Formula; Space group; System; Theory; Remark; Result
HZO; Pc; Si substituting for Hf next to Sr substituting for Hf, polar orthorhombic phase, Hf and Zr in alternate (001) planes, charge -1, spin 1/2, about C1 symmetry, nucleus: Sr with 8 O at 2.35 to 2.93 Å, part of the defect, 4.54 Å from the atom with the most spin; r2SCAN on HSE06 geometries; this charge is never the stable one; net spin within the atom's Voronoi cell 0.005 electrons
AlN(101̄0) passivated with one NH₂ group on every outermost Al and one H atom on every outermost N; -; band of the Al-N stretch of NH2 bonded to Al (2 modes per cell) at the reacting site before the step N-H* + SiMe3(NMe2) → N-SiMe3* + HNMe2, 0.9 nm² surface cell; r2SCAN+rVV10; -; "d_avg of the bonds involved in the stretching mode 1.829 Å; Cartesian force constant of the bonded pair projected onto the bond axis 15.4 eV/Å²"
NH on CoSi₂(111) with Si termination and an N precoverage of 9.9 per nm²; -; supercell area of 1.12 nm²; optB88-vdW//rev-vdW-DF2; "the same calculation in rev-vdW-DF2 missed its lab check on clean surfaces; the surface itself rearranges; the layer rearranges into a higher form than its reference, and a lower one may exist; may include a further rebuilding of the surface"; "energy of formation from NH₃(g) and H₂(g) -0.53 eV; shift in adsorption energy vs. the clean surface (positive if weaker) -0.74 eV"
initially bare Si0.5Ge0.5(100), with buckled dimers (p(2×2)), after adsorbing 3.3 Cl per nm²; -; removal of one surface atom as SiCl(g), 1.23 nm² cell; r2SCAN+rVV10; "not checked against measurements; an upper bound; one random arrangement of the alloy"; minimum removal energy over the sites sampled, any ligands coming from the surface 4.84 eV
RuAl(110) with 4.0 Cl per nm² on its terrace; -; etch step *RuCl + *Cl → RuCl2(g) (the Ru is an adatom, and takes Cl from the terrace), 1.00 nm² cell; r2SCAN+rVV10; "not checked against measurements; its electronic state is in doubt; r2SCAN+rVV10's magnetism here may be an artefact; the product is barely a minimum"; reverse activation barrier relative to the adsorbed products 0.00 eV
InGaZnO₄ (amorphous, OH coverage 6.9 nm⁻²); -; "reaction O-H* + O-TiCl3* → (O)2TiCl2* + HCl (later ligand exchange; following O-H* + TiCl4 → O-TiCl3* + HCl; the grafted Ti is bonded to one O and one OH of the surface), cell area 1.16 nm²"; transition-state theory on r2SCAN+rVV10; "this method missed its lab check on barriers; one patch of a glass that a learned potential made; the products lie above the transition state"; "log₁₀[k(100 °C)/s⁻¹] for the barrier-crossing step 3.8; log₁₀[k(200 °C)/s⁻¹] for the barrier-crossing step 5.7; log₁₀[k(300 °C)/s⁻¹] for the barrier-crossing step 6.9; log₁₀[k(400 °C)/s⁻¹] for the barrier-crossing step 7.8"
hydroxylated α-cristobalite SiO₂(101) (single silanols, 4.9 OH/nm²); -; "band of the bend of OH bonded to Sn (mixed with the Si-O stretch of OH bonded to Si; motion of the slab's own bonds; the higher in wavenumber of 2 such; one mode per cell) at the reacting site before the step Sn-O-H* + HfCl4 → Sn-O-HfCl3* + HCl (earlier: SnCl4 binds at O-H and loses Cl as HCl, then H2O replaces the grafted group's Cl with OH, releasing HCl (three times)), 1.6 nm² surface cell"; PBEsol; "not checked against measurements; rough, from few k-points"; IIR per cell (in-plane, x + y) 66 km/mol
4H-SiC; P63mc; Be on Si's site next to vanadium (V, which isn't a vacancy) on Si's site, 4H polytype, charge -2, spin 1/2, on the hexagonal site of Si and the quasi-cubic site of Si, about Cs symmetry, nucleus: Be with 4 C at 1.88 to 1.96 Å, part of the defect, 2.9 Å from the atom with the most spin; HSE06; -; "principal ⁹Be hyperfine coupling smallest in magnitude -0.19 MHz; principal hyperfine value of Be-9, middle in magnitude 0.90 MHz; principal ⁹Be hyperfine coupling largest in magnitude 1.31 MHz"